Simulation summary

Within RPBE//rev-vdW-DF2, the reaction HfCp2Cl2* → Hf(cyclo[CCHCHCHCH])CpCl2* + H* on Si-terminated HfSi(210) (axes b < c < a) is found to have a forward activation barrier from the adsorbed reactant of 1.04 eV and an apparent activation barrier, referenced to the gas-phase reactant of 0.83 eV.
the reaction CH3* → CH2* + H* on Al-terminated Al3Ta(110) precovered with 8.6 CH3 per nm² (1.4 nm² cell) was studied in r²SCAN+rVV10//rev-vdW-DF2 (remark: the same calculation in rev-vdW-DF2 missed its lab check on clean surfaces' barriers; the layer has a lower arrangement that the search missed; the layer rearranges into a higher form than its reference, and a lower one may exist; a lower path, on which other bonds change too, may exist; the barrier may be too low, as DFT didn't follow the whole path), where its forward activation barrier from the adsorbed reactant equals 0.78 eV and its transition-state energy relative to that on the clean surface, both referenced to the gas phase equals 0.55 eV.
the reaction CH3N(CH2)CHCH(O)N(CH3)CH3* → CH3N(CH)CHCH(O)N(CH3)CH3* + H* on Co(0001) was studied in rev-vdW-DF2 (remark: this method missed its lab check), where its forward activation barrier from the adsorbed reactant equals 0.39 eV.
Within r²SCAN+rVV10//rev-vdW-DF2, the loss of one F atom from adsorbed SiF$_{3}$N(CH$_{3}$)$_{2}$ to the Si/Ti-terminated Ti$_{5}$Si$_{3}$(0001) surface, leaving SiF$_{2}$N(CH$_{3}$)$_{2}$* and F* (remark: the same calculation in rev-vdW-DF2 missed its lab check; run without spin, with rev-vdW-DF2's change with spin added; the program warned about an electronic state; the barrier may be too low, as DFT didn't follow the whole path) is found to have a forward activation barrier from the adsorbed reactant of 0.18 eV and an apparent activation barrier, referenced to the gas-phase reactant of -2.10 eV.
the surface reaction CH$_{3}$CCHC(CH$_{2}$)O* → CH$_{2}$CCHC(CH$_{2}$)O* + H* over η2-CuAl(001) (Al/Cu termination, b < c < a setting) was studied in r²SCAN+rVV10//rev-vdW-DF2 (remark: the same calculation in rev-vdW-DF2 missed its lab check), where its forward activation barrier from the adsorbed reactant equals 1.41 eV.
CHCHO* dissociation to C$_{2}$H$_{2}$* + O* at the (100) surface of rhodium was studied in rev-vdW-DF2 (remark: this method missed its lab check), where its forward activation barrier from the adsorbed reactant equals 1.11 eV.
Within RPBE//rev-vdW-DF2, SiH$_{2}$Cl$_{2}$* → SiH$_{2}$Cl* + Cl* on F-precovered, Si-terminated NbSi$_{2}$(10-12) (16.3 F/nm²) (1.53 nm² cell) (remark: the surface itself rearranges; the layer rearranges into a lower form than its reference; it may split as it lands; the layer has a lower arrangement that the search missed; the barrier may be far too high, as the path may not begin at the reactant's lowest pose; counts from the reactant's rearranged layer; the top may be too high, as its layer is in a higher form than the reactant's; may include a further rebuilding of the surface; the reactant is unbound in this method, so this means little) is found to have a forward activation barrier from the adsorbed reactant of 6.07 eV.
the reaction AlH(EtCp)* → AlH* + (EtCp)* on Al-terminated Ni2Al3(10-11) was studied in r²SCAN+rVV10//rev-vdW-DF2 (remark: the same calculation in rev-vdW-DF2 missed its lab check), where its forward activation barrier from the adsorbed reactant equals 0.38 eV.
the reaction HI* → H* + I* on Al/Ir-terminated IrAl(110) precovered with 4.9 I per nm² (1.02 nm² cell) was studied in rev-vdW-DF2 (remark: this method missed its lab check on clean surfaces' barriers), where its forward activation barrier from the adsorbed reactant equals 0.14 eV and its E$_{TS}$ − E(separately adsorbed products) equals 1.14 eV.
CH$_{3}$CHCH$_{2}$* dissociation to CH$_{2}$CHCH$_{2}$* and H* on the Al/Rh-terminated RhAl(110) surface at a preadsorbed Al(CH$_{3}$) coverage of 5.9 nm⁻² (1.01 nm² cell) was studied in RPBE//rev-vdW-DF2 (remark: the layer rearranges into a higher form than its reference, and a lower one may exist), where its forward activation barrier from the adsorbed reactant equals 3.74 eV and its apparent activation barrier, referenced to the gas-phase reactant equals 3.84 eV.
Within r²SCAN+rVV10//rev-vdW-DF2, the reaction Al(CH3CH(CH2)CH3)(dmap)* → Al(dmap)* + CH3CH(CH2)CH3* on Al-terminated NiAl(100) (dmap: 1-dimethylamino-2-propoxide) (remark: the same calculation in rev-vdW-DF2 missed its lab check; the saddle has no imaginary mode on a rigid slab) is found to have a forward activation barrier from the adsorbed reactant of 0.55 eV.
Within optB88-vdW//rev-vdW-DF2, the elementary step Hf(HF)(NH)F3* → Hf(NH)F3* + HF* on HfN(100) with mixed Hf/N termination (remark: the same calculation in rev-vdW-DF2 missed its lab check; freeing the products takes more than this barrier; a reactant or product has no intact minimum) is found to have a forward activation barrier from the adsorbed reactant of 0.37 eV.